Calculated properties

Mo(NH2)(HF)F2 adsorbed on Mo/N-terminated β-Mo2N(001) by rev-vdW-DF2 (remark: some starts fell apart, so it may be short-lived) → net adsorbate charge (Bader partitioning of the electron density) -0.89 e, adsorption-induced work function change at a coverage of one adsorbate per 1.08 nm² -0.16 eV, maximum harmonic vibrational wavenumber of the adsorbate 3446 cm^-1
baddeleyite-type hafnium oxide, cobalt atom occupying a hafnium lattice site (Co(Hf)), spin magnetic moments of 3 and 2 μB in charge states +2 and +1, respectively, metastable in charge state +2 by DFT-HSE06 (remark: the same atoms are lower as another defect; the spin is unsure; such values missed their lab check) → ħΩ (charge +2, +2/+1 configuration coordinate) 25 meV, Franck–Condon energy E_FC in final charge state +1, from the ground-state geometry of initial charge state +2 1.23 eV, Huang-Rhys parameter for charge state +1, from the relaxed geometry of charge state +2 37, ħΩ (charge +1, +2/+1 configuration coordinate) 29 meV, FWHM at 0 K of the luminescence from electron capture by a centre of charge +2 0.54 eV
BN in F-43m, O on N's site, charge -1 by DFT-r2SCAN (remark: such values missed their lab check) → initial-state N 1s core-level binding energy shift relative to the pristine crystal for an atom 5.4 Å from the defect center -2.58 eV
amorphous In-Ga-Zn-O (In:Ga:Zn = 1:3:2), O atom (of a hydroxyl; neighbours Zn at 2.04 Å (which has 4 O), In at 2.19 Å (6 O), In at 2.33 Å (5 O); H at 0.986 Å; 0.99 Å from the defect) at interstitial H (charge -1; as a hydroxyl; nearest metals Zn at 2.5 Å, In at 2.7 Å, Ga at 2.8 Å, In at 2.8 Å and In at 3.0 Å) by LAK on r2SCAN geometries (remark: such values missed their lab check; a learned potential made the glass; metals trap two of the electrons, and in HSE06 such forms are almost never as stable as charge +1; includes a lasting rearrangement of the glass) → C_Q(¹⁷O) -5.65 MHz, quadrupolar asymmetry 0.14
initially bare monoclinic ZrO2 (-111) surface after exchanging 1.5 O nm⁻² for 2 Cl apiece, reaction O(surface) + 2 HCl(g) → 2 Cl(surface) + H2O(g), in-plane supercell area: 1.33 nm2 by r2SCAN+rVV10 (remark: not checked against measurements) → average reaction energy from zero to this coverage -2.34 eV, mean reaction energy between 0.8 nm⁻² and this coverage -2.24 eV
free-standing wurtzite (P6_3mc) AlN(11-20) slab with 16 cation layers, clean surface by r2SCAN+rVV10 (remark: not checked against measurements) → average bond distance in metal layer 1 counting inward from the surface (mean of top and bottom) 1.807 Å, average bond distance in metal layer 2 counting inward from the surface (mean of top and bottom) 1.883 Å, average bond distance in metal layer 3 counting inward from the surface (mean of top and bottom) 1.893 Å, average bond distance in metal layer 4 counting inward from the surface (mean of top and bottom) 1.887 Å, average bond distance in metal layer 5 counting inward from the surface (mean of top and bottom) 1.888 Å, average bond distance in metal layer 6 counting inward from the surface (mean of top and bottom) 1.888 Å
amorphous Si3N4 with surface densities of 4.3 NH2 and 4.3 NH per nm², reaction [C2H3O2]* + Mo(cht)(CO)3 → [C2H3O2]Mo(cht)(CO)2* + CO (Mo(cht)(CO)3 = tricarbonyl(cycloheptatriene)molybdenum) at a full inhibitor layer of acetic acid (bound by AcOH + NH2* → C2H3O2* + NH3; 4.3 per nm²), cell footprint 1.16 nm², gas pressure set to 10 Pa by transition-state theory on r2SCAN+rVV10 (remark: not checked against measurements; an unconfirmed saddle; its edge-sharing tetrahedra may be unusually reactive; one patch of a glass that a learned potential made; the slab has a lower form; with estimated vibrations) → log10 of the net rate per site in s⁻¹ at 150 °C, ignoring competing reactions -13.2, log10 of the net rate per site in s⁻¹ at 250 °C, ignoring competing reactions -10.9, log10 of the net rate per site in s⁻¹ at 350 °C, ignoring competing reactions -9.3
aqueous-phase breaking of the Si-H bond of Si(OH)F2-H by the F⁻ ion, microsolvated by 3 extra waters, 1 mol/L etchant, associative route, not the most favorable path found by LC-ωPBE-D3(BJ)/SMD//B3LYP-D4 (remark: this method missed its lab check) → activation free energy at 25 °C (largest rise from the reactants or any earlier minimum) 95.6 kJ mol⁻¹
amorphous In-Ga-Zn-O (In:Ga:Zn = 1:1:2), O atom (bonded to 1 Ga and 2 Zn; 3.51 Å from the defect) at interstitial H (charge -1; as a hydroxyl; nearest metals Ga at 2.4 Å, In at 2.6 Å, Zn at 2.9 Å, Ga at 3.1 Å and Ga at 3.3 Å) by DFT-r2SCAN (remark: such values missed their lab check; a learned potential made the glass; metals trap two of the electrons, and in HSE06 such forms are almost never as stable as charge +1; includes a lasting rearrangement of the glass) → C_Q(¹⁷O) 4.14 MHz, quadrupolar asymmetry 0.26
Ru in P63/mmc, triangular 10-atom Ru island on the (0001) surface, unreconstructed, one layer high on the crystal's own sites, 6×6 cell, bounded by B steps (triangular microfacets) by DFT-PBEsol → relaxation-induced stabilization energy 1.80 eV, mean intra-island bond length 2.584 Å, average height above the clean terrace 2.02 Å
amorphous-phase Ga2O3, nearest metal to an H on metal at interstitial H (charge -1) by r2SCAN ΔSCF (remark: not checked against measurements; a learned potential made the glass; without the cell's charged background, about 0.2 eV higher per unit of positive charge; some sites aren't minima in HSE06; some sites include a lasting rearrangement of the glass; most sites probably have a lower form) → avg. ΔBE(Ga 2p) (16 Ga sites, vs. mean Ga BE of the defect-free film) -0.34 eV, Ga 2p CLS (min. of 16 Ga sites, site BE minus average Ga BE in the defect-free film) -0.88 eV, Ga 2p core-level binding energy shift relative to the Ga average in the defect-free film (maximum over 16 sites where the atom is Ga) 0.12 eV, Ga 2p XPS binding energy shift from the gallium average of the defect-free film, mean of the 9 sites coordinated to 3 O and 1 H -0.20 eV, Ga 2p XPS binding energy shift from the gallium average of the defect-free film, mean of the 6 sites coordinated to 4 O and 1 H -0.47 eV
AlEt3 adsorbed on Si(111), with one H on each top Si atom, molecularly adsorbed at 0.87 per nm² by HSE06-D3//r2SCAN+rVV10 (remark: not checked against measurements; counts from the monomer, though the vapour can be largely dimers) → electronic adsorption energy ΔE_ads, exothermic negative -0.75 eV
gaseous POCl, name: chlorooxophosphorus by r2SCAN-D4//ωB97X-D3(BJ) (remark: not checked against measurements) → vertical ionisation energy (VIE) 11.02 eV, adiabatic IP 10.77 eV, vertical electron affinity (VEA) 1.12 eV, adiabatic electron affinity (AEA) 1.48 eV, vertical electron detachment energy of the anion 1.70 eV
the gas-phase dissociation Ni(allyl)2⁻ → Ni(allyl)⁻ + allyl by ωB97M-V//ωB97X-D3(BJ) (remark: not checked against measurements) → energy of dissociation at 0 K 2.74 eV
wurtzite AlN with Ca on 8.33% of the cation sites and Hf on 8.33% of the cation sites, (0001) film at -2% biaxial strain, one quasi-random Al40Ca4Hf4N48 cell by DFT (LDA) (remark: not checked against measurements) → clamped static relative permittivity perpendicular to the c axis 8.89, c-axis static dielectric constant, strain-clamped 10.91
single P-for-Si substitution 5.0 Å under the mixed Ni–Si termination of NiSi(010), axis convention b < a < c by RPBE on rescaled rev-vdW-DF2 geometries (remark: the same calculation in rev-vdW-DF2 missed its lab check on pure metals) → E_subst for P replacing Si, with μ(P) = E(PH3, gas) − (3/2)E(H2, gas) and μ(Si) = E(solid Si) per atom 0.30 eV
SiHI2/RuSi(110) (CsCl-type, Ru/Si-terminated) by r2SCAN+rVV10//rev-vdW-DF2 (remark: the same calculation in rev-vdW-DF2 missed its lab check) → ΔE_form with HI, SiH4 and H2 gases as the energy reference -3.64 eV
cubic zirconium nitride, relaxed using the r2SCAN functional by r2SCAN + spin-orbit coupling + Boltzmann transport with a constant relaxation time (remark: the same calculation in r2SCAN missed its lab check on Hall coefficients for a constant mean free path) → ordinary Hall effect (OHE) coefficient at 295 K (weak field, negative for electrons) -1.25 ×10⁻¹⁰ m³/C
fluorinated α-Al2O3 (0001) surface with an F coverage of 15.3 nm⁻², top Al atom (originally bonded to 3 O and 3 F) carrying 2 acnac (the surface has 2 F fewer; acnac = 4-iminopent-2-en-2-olate), in-plane supercell area: 1.37 nm2 by r2SCAN+rVV10 (remark: a state may be metastable; crowded by its periodic images) → Bader charge of the Al atom 2.59 e, Σq_Bader over the ligands -1.61 e, outward atomic displacement of Al 2.77 Å, d_min(Al–surface) 1.78 Å, number of remaining Al–surface bonds 1
MgO in Fm-3m, B on Mg's site next to interstitial H, charge 0, atom: B with 1 H at 1.14 Å, 3 O at 1.56 Å and 3 Mg at 2.51 Å, part of the defect by r2SCAN ΔSCF (remark: such values missed their lab check, which had only other elements) → B 1s XPS chemical shift vs. B on the Mg site (q = +1) -3.03 eV, initial-state component of the B 1s XPS chemical shift, referenced to boron substituting for magnesium in the +1 charge state -2.67 eV, final-state screening term in ΔE_B(B 1s) relative to B_Mg(q = +1) -0.36 eV
Ni2Si (dinickel silicide) in Pnma, (102) surface, outer planes as cut: Ni/Ni/Si/Si at depths of 0.0/0.5/0.7/0.8 Å, axes: 5.0 × 3.7 × 7.0 Å by rev-vdW-DF2 (remark: not checked against measurements) → work function 4.88 eV; vs observed: Ni2Si (Pnma): work function = 4.9 eV
gaseous PhOMe, name: anisole by ωB97M-V//ωB97X-D3(BJ) → proportion of C 2p character in the vertically ionised molecular orbital 75 %, proportion of O 2p character in the vertically ionised molecular orbital 21 %, r.m.s. radius of the orbital that loses an electron on vertical ionisation 2.0 Å
Ru(0001) (bare) vs. AlN(0001) (top Al sites: 3/4 NH2, 1/4 NH3), initial uptake of bis(ethylcyclopentadienyl)ruthenium after the inhibitor butanal (100 Pa; a layer with a one-molecule gap in each cell wherever it stays), precursor pressure of 10 Pa by transition-state theory on r2SCAN+rVV10 (no better than guessing on published processes) (remark: this method missed its lab check on sticking probabilities; first steps on ideal surfaces, not a film's selectivity; this approach missed its lab check on selectivity; uptake on AlN is rough; uptake on Ru(0001) may be too high) → lg of the substrate-to-substrate uptake rate ratio, Ru(0001) divided by AlN, T = 150 °C 36.6, lg of the substrate-to-substrate uptake rate ratio, Ru(0001) divided by AlN, T = 250 °C 30.5, lg of the substrate-to-substrate uptake rate ratio, Ru(0001) divided by AlN, T = 350 °C 26.2
alpha-quartz SiO2 in P3221, As on Si's site next to interstitial O, charge -1, atom: As with 5 O at 1.73 to 1.80 Å, part of the defect by HSE06 ΔSCF on r2SCAN geometries (remark: such values missed their lab check) → As 3d XPS chemical shift vs. As on the Si site (q = +1) -3.53 eV